Simulation summary

At the r2SCAN+rVV10 level, potassium lead cadmium chloride (K8Pb3CdCl16) (C2/m, No. 12) shows a cell volume per atom of 29.8 Å³ per atom.

At the r2SCAN, against HSE06's band edges level, Co at an interstitial site in pyrochlore lanthanum hafnate shows an EC − ED of 1.57 eV, an acceptor energy level EA measured from the top of the valence band of 4.48 eV and a trap depth of the deepest defect level, relative to the nearest band edge of 2.80 eV.

At the r2SCAN+rVV10 level, CTe2 (carbon ditelluride) (I-42d, No. 122) (non-spin-polarized) shows a mass density of 6.02 g/cm3, a cohesive energy of 3.30 eV per atom and a DOS at the Fermi level of 0.063 per eV per atom.

At the HSE06+D3 level, Tl2SnCl6 (thallium hexachlorostannate) (Fm-3m, No. 225) shows a total magnetic moment per atom of 0.00 μ_B/atom.

According to r²SCAN, Ti2TaO6 (P42/mnm) has a rigidity modulus of 111 GPa and a modulus of elasticity in tension of 288 GPa.

At the r²SCAN level, SrBePF (P4/nmm, No. 129) shows a bulk modulus B of 74 GPa.

According to RPBE, the (301) surface of Pt4Ag5 (I4/mmm) has an E_ads(O) from RPBE of 1.649 eV, a RPBE-calculated adsorption energy E_ads for OOH of 3.83 eV and an O adsorption energy minus OOH adsorption energy (RPBE) of -2.18 eV.

At the r²SCAN level, barium titanium oxide (Ba4Ti4O11) (P4/mmm, No. 123) shows a total magnetic moment per atom of 0.00 μ_B/atom.

According to r²SCAN, Ge7F16 (Cc, No. 9) has a rigidity modulus of 10 GPa and a modulus of elasticity in tension of 25 GPa.

According to the study of adsorption in HSE06 (starting from r2SCAN's structures), the intermetallic Sm4PdCu3 (001) surface (Pmm2, No. 25) has an energy of hydrogen adsorption with the Heyd–Scuseria–Ernzerhof (HSE06) functional of -0.59 eV, a CO adsorption energy (HSE06) of -1.514 eV and a HSE06 adsorption energy difference E_ads(H) − E_ads(CO) of 0.92 eV.

According to r2SCAN+rVV10, tin arsenide (SnAs3) (R-3m, No. 166) has a mass density of 5.99 g/cm3, a formation energy with respect to competing phases of -12 meV per atom, a cohesive energy of 3.22 eV per atom and a DOS at the Fermi level of 0.23 per eV per atom.

At the r²SCAN level, Y2O2(CO3) (Cmcm) shows a rigidity modulus of 57 GPa and a modulus of elasticity in tension of 151 GPa.